DFT results

SrTeO4 (space group P2_1/c); r²SCAN+rVV10; heat of formation: -2.02 eV atom⁻¹
quaternary Heusler MnCoNiSn (space group F-43m); r2SCAN meta-GGA; theoretical density: 8.79 g/cc; energy above the convex hull of competing phases: -14 meV/atom; cohesive energy: 4.18 eV atom⁻¹; total density of states (TDOS) at EF: 0.22 per eV per atom